Simulation summary

Co3CuAl3 [R3m] / DFT-PBEsol (remark: doubtful) / electronic DOS in a window of about ±0.4 eV centered on the Fermi energy: 0.734 states/eV per atom / degree of spin polarisation around EF: -28.38 % / maximum atom-resolved spin moment: 1.701 μB
Y8Nb4Ir16GaSi11 [Imm2] / AM05 / electronic DOS in a window of about ±0.4 eV centered on the Fermi energy: 0.572 states/eV per atom
WCr7 [R-3m] / r2SCAN+rVV10 / electronic DOS in a window of about ±0.4 eV centered on the Fermi energy: 0.687 states/eV per atom
RbCo2Se2 [I4/mmm] / DFT-PBEsol / electronic DOS in a window of about ±0.4 eV centered on the Fermi energy: 0.863 states/eV per atom / degree of spin polarisation around EF: 23.17 % / G_VRH: 30.25 GPa / Hill Young's modulus EH: 75.10 GPa / elastic constant C11: 104.5 GPa / elastic constant C12: 28.71 GPa
epsilon-Fe2N-type W2C, molybdenum at the tungsten position, 1 in 18 / DFT-r2SCAN / electronic DOS in a window of about ±0.4 eV centered on the Fermi energy: 0.532 states/eV per atom
Y2PdGa7 [P4mm] / v2-sregTM / electronic DOS in a window of about ±0.4 eV centered on the Fermi energy: 0.292 states/eV per atom
TiAl2 [P63/mmc], neutral vacancy on the titanium sublattice, 36-atom cell / DFT-r2SCAN / electronic DOS in a window of about ±0.4 eV centered on the Fermi energy: 0.462 states/eV per atom
YFe2GeP [I4mm], neutral germanium-on-phosphorus antisite, 25-atom cell / DFT-PBEsol (remark: doubtful: the average over energy may be far from the value at the Fermi level itself, and can even change the other way) / electronic DOS in a window of about ±0.4 eV centered on the Fermi energy: 0.748 states/eV per atom
Ba2SrRuO5 [Immm] / DFT-PBEsol / electronic DOS in a window of about ±0.4 eV centered on the Fermi energy: 0.384 states/eV per atom / degree of spin polarisation around EF: -11.34 % / maximum atom-resolved spin moment: 0.337 μB
Ti2GaN [P63/mmc], In substituting for Ga, 1 in 8 / r2SCAN+SOC / electronic DOS in a window of about ±0.4 eV centered on the Fermi energy: 0.426 states/eV per atom
Ca2Mg3InZn8 [P-4m2] / DFT-r2SCAN (remark: doubtful) / electronic DOS in a window of about ±0.4 eV centered on the Fermi energy: 0.272 states/eV per atom
Mn3FeAl4 [P4/mmm] / DFT-PBEsol / electronic DOS in a window of about ±0.4 eV centered on the Fermi energy: 0.870 states/eV per atom / degree of spin polarisation around EF: -42.33 % / maximum atom-resolved spin moment: 2.037 μB